Calculations on a two-dimensional crystal of SnInTe [No. 166] (1 monolayer) with r²SCAN+D3(BJ) yield a cleaving energy of 0.24 J m⁻².